Calculated properties

ZrSn3Se8 in R-3m, No. 166 by sX-LDA -> calculated energy band gap 0.23 eV
SnPb5Si2 in I-4, No. 82 by r2SCAN -> heat of formation 0.29 eV/atom